Simulation summary

With r²SCAN, we obtain for orthorhombic Sb4S3 in Pnma, #62 a strength of the strongest infrared line of 170 km/mol per formula unit, a strength per volume of all the infrared lines of 3.27 km/mol per Å³, a share of the strongest infrared line in the strength of all of 22 % and a highest vibration at Γ, without the longitudinal shift of 346 cm⁻¹.